Compound & Symmetry & System & Method & Remark & Isotropic ⁶⁹Ga hyperfine coupling a [MHz] & Axial ⁶⁹Ga hyperfine coupling b (A∥ = a + 2b) [MHz] \\
\hline
gallium nitride & - & nearest-neighbor B$_{\mathrm{Ga}}$–Zn$_{\mathrm{Ga}}$ pair, charge 0, spin 1/2, about C1 symmetry, nucleus: Ga with 4 N at 1.94 to 1.96 Å, 3.5 Å from the atom with the most spin & r²SCAN on HSE06 geometries & the isotropic part lacks core polarization; in a test radical the isotropic part was over 25% off the all-electron value & -13.6 & 0.53 \\
β-Ga2O3 & C2/m & Be on Ga's site next to F on O's site, charge +1, spin 1/2, on the Ga site with 4 O at a mean 1.84 Å and the O site with 3 Ga at a mean 1.91 Å, about C1 symmetry, nucleus: Ga with 4 O at 1.82 to 1.87 Å, 3.38 Å from the atom with the most spin & r²SCAN on HSE06 geometries & the isotropic part lacks core polarization; in a test radical the isotropic part was over 25% off the all-electron value & -31.2 & 0.62 \\
gallium arsenide & - & nearest-neighbor Sn$_{\mathrm{Ga}}$–V$_{\mathrm{Ga}}$ pair, charge 0, spin 1, about Cs symmetry, nucleus: Ga with 4 As at 2.44 to 2.47 Å, 4.58 Å from the atom with the most spin, mean of 2 alike & PBEsol on HSE06 geometries & probably depends on the cell's size; the isotropic part lacks core polarization & -7.54 & 0.94 \\